Computed values

nitrided SiO₂ on (001) silicon, O atom (bonded to 2 Si at 1.61 to 1.64 Å with an angle of 152°; 2.0 Å from the defect's centre; 5.5 Å into the amorphous SiO2 from the interface) at a Si dangling bond (backed by three O) with added F (charge 0; 5.6 Å into the amorphous SiO2 from the interface) in a stack by PBEsol ΔSCF on HSE06 geometries (remark: atoms' shifts narrowly missed their lab check; one small model of the interface) => core-level O 1s binding-energy shift (relative to the same atom without the defect) 0.34 eV, initial-state part of the O 1s shift (relative to the same atom without the defect) 0.22 eV, final-state (screening) part of the O 1s shift (relative to the same atom without the defect) 0.12 eV
amorphous SiO₂ capped with amorphous HfO₂, O atom (bonded to 3 Hf at 2.04 to 2.11 Å; 4.2 Å from the defect's centre; 1.6 Å into the amorphous HfO2 from the interface) at interstitial H (charge +1; 4.6 Å into the amorphous HfO2 from the interface) in a stack by PBEsol ΔSCF on HSE06 geometries (remark: atoms' shifts narrowly missed their lab check; one small model of the interface) => core-level O 1s binding-energy shift (relative to the same atom without the defect) 0.16 eV, initial-state part of the O 1s shift (relative to the same atom without the defect) 0.17 eV, final-state (screening) part of the O 1s shift (relative to the same atom without the defect) -0.01 eV
melt-quenched amorphous InGaZnO₄ (quench rate 3 K/ps), O atom (of a hydroxyl; neighbours Zn at 1.94 Å (which has 5 O), In at 2.41 Å (5 O); H at 0.971 Å; 0.97 Å from the defect) at interstitial H (charge -1; as a hydroxyl; nearest metals Zn at 2.3 Å, Ga at 2.3 Å, In at 2.5 Å, Ga at 2.8 Å and In at 2.8 Å) by r2SCAN ΔSCF (remark: a learned potential made the glass; it may ionize in a larger cell; metals trap two of the electrons, and in HSE06 such forms are almost never as stable as charge +1; without the cell's charged background, about 0.2 eV higher per unit of positive charge) => core-level O 1s binding-energy shift (relative to its element's mean in the defect-free film) 0.36 eV
amorphous SiO2 on monolayer MoS2, O atom (bonded to 1 Si at 1.54 Å; 0.0 Å from the defect's centre; 0.7 Å into the amorphous SiO2 from the interface) at an O dangling bond (backed by one Si) (charge -1; 0.7 Å into the amorphous SiO2 from the interface) in a stack by PBEsol ΔSCF on HSE06+D3(BJ) geometries (remark: atoms' shifts narrowly missed their lab check; one small model of the interface) => core-level O 1s binding-energy shift (relative to the same atom without the defect) -4.47 eV, initial-state part of the O 1s shift (relative to the same atom without the defect) -3.25 eV, final-state (screening) part of the O 1s shift (relative to the same atom without the defect) -1.22 eV
amorphous Ga-Zn oxide (Ga:Zn = 5:1), O atom (neighbours Ga at 1.93 Å (which has 5 O), Ga at 1.93 Å (4 O), Ga at 2.00 Å (5 O); 2.69 Å from the defect) at an O vacancy holding one H (charge +1; as H on metal; the missing O was bonded to 3 Ga; nearest metals Ga at 1.8 Å, Ga at 2.2 Å, Ga at 2.4 Å, Ga at 3.3 Å and Ga at 3.5 Å) by r2SCAN ΔSCF (remark: not checked against measurements; a learned potential made the glass; without the cell's charged background, about 0.2 eV higher per unit of positive charge) => core-level O 1s binding-energy shift (relative to its element's mean in the defect-free film) 0.25 eV
amorphous oxide with a metal composition of In:Ga:Zn = 1:2:1, O atom (neighbours Ga at 1.93 Å (which has 4 O), In at 2.18 Å (5 O), In at 2.24 Å (6 O), In at 2.24 Å (5 O); 2.46 Å from the defect) at an O vacancy holding one H (charge +1; as H on metal; the missing O was bonded to 1 In, 2 Ga and 1 Zn; nearest metals Ga at 1.8 Å, In at 2.0 Å, Ga at 2.5 Å, Zn at 2.6 Å and Ga at 3.7 Å) by LAK ΔSCF on r2SCAN geometries (remark: not checked against measurements; a learned potential made the glass; without the cell's charged background, about 0.2 eV higher per unit of positive charge) => core-level O 1s binding-energy shift (relative to its element's mean in the defect-free film) 0.94 eV
amorphous Al2O3 between TiN(001) electrodes with 5.2 more O per nm², O atom (bonded to 1 Al at 1.81 Å and 2 Ti at 1.88 to 1.97 Å; 3.0 Å from the defect's centre; 1.8 Å into the amorphous Al2O3 from the electrode's outer plane) at interstitial O (2.1 Å into the amorphous Al2O3 from the electrode's outer plane) in a stack by r2SCAN ΔSCF (remark: atoms' shifts narrowly missed their lab check; one small model of the interface; the stack has a lower, rebuilt form; includes a wider rearrangement of the stack; atoms move off their sites; the shift's zero is unsure by a few tenths of an eV) => core-level O 1s binding-energy shift (relative to the mean line 3 to 5.5 Å from the metal in the amorphous Al2O3 without the defect) -0.51 eV
rutile SnO2 in P42/mnm, Ga on Sn's site next to a vacancy of O, charge +1, atom: O with 1 Ga at 1.98 Å and 2 Sn at 2.06 to 2.07 Å, 2.0 Å from the defect by r2SCAN ΔSCF (remark: such values missed their lab check) => core-level O 1s binding-energy shift (relative to the perfect crystal) 0.03 eV, initial-state part of the O 1s shift (relative to the perfect crystal) 0.13 eV, final-state (screening) part of the O 1s shift (relative to the perfect crystal) -0.10 eV
amorphous oxide with a metal composition of In:Ga:Zn = 3:1:1, O atom (neighbours In at 2.01 Å (which has 5 O), In at 2.06 Å (5 O), In at 2.08 Å (6 O); 2.86 Å from the defect) at an O vacancy holding one H (charge +1; as H on metal; the missing O was bonded to 3 In; nearest metals In at 2.0 Å, In at 2.1 Å, In at 2.2 Å, In at 3.2 Å and Ga at 3.6 Å) by r2SCAN ΔSCF (remark: not checked against measurements; a learned potential made the glass; without the cell's charged background, about 0.2 eV higher per unit of positive charge) => core-level O 1s binding-energy shift (relative to its element's mean in the defect-free film) -0.34 eV
amorphous oxide with a metal composition of In:Ga:Zn = 2:3:1, O atom (neighbours Ga at 1.85 Å (which has 4 O), Ga at 1.91 Å (4 O), In at 2.29 Å (5 O); 1.82 Å from the defect) at an O vacancy (charge +2; the missing O was bonded to 1 In, 2 Ga and 1 Zn; nearest metals Ga at 1.9 Å, Ga at 2.2 Å, Zn at 2.3 Å, In at 2.7 Å and Ga at 3.0 Å) by r2SCAN ΔSCF (remark: not checked against measurements; a learned potential made the glass; without the cell's charged background, about 0.2 eV higher per unit of positive charge) => core-level O 1s binding-energy shift (relative to its element's mean in the defect-free film) 0.78 eV
hydroxylated (0001) surface of α-Al₂O₃ with a bridging OH density of 15.3 nm⁻², O atom (in a molecule with no bond to the surface; bonded to C; accepting 2 H bonds from O) of intact adsorbed acetic acid, at a coverage of 0.73/nm² by r2SCAN ΔSCF on r2SCAN+rVV10 geometries (remark: not checked against measurements) => core-level O 1s binding-energy shift (relative to O bonded to C in gaseous AcOH) -1.55 eV, initial-state part of the O 1s shift (relative to O bonded to C in gaseous AcOH) -0.38 eV, final-state (screening) part of the O 1s shift (relative to O bonded to C in gaseous AcOH) -1.17 eV
amorphous ZrO2 on amorphous Al2O3, O atom (bonded to 1 H at 0.98 Å and 2 Al at 1.77 to 1.92 Å; bonded to the added H; 2.6 Å into the amorphous Al2O3 from the interface) at interstitial H (charge +1; 1.6 Å into the amorphous Al2O3 from the interface) in a stack by PBEsol ΔSCF on HSE06 geometries (remark: atoms' shifts narrowly missed their lab check; one small model of the interface) => core-level O 1s binding-energy shift (relative to the same atom without the defect) 2.19 eV, initial-state part of the O 1s shift (relative to the same atom without the defect) 1.82 eV, final-state (screening) part of the O 1s shift (relative to the same atom without the defect) 0.37 eV